DFT results

- As15In16Si [I-43m]: r2SCAN+rVV10 incompressibility 59 GPa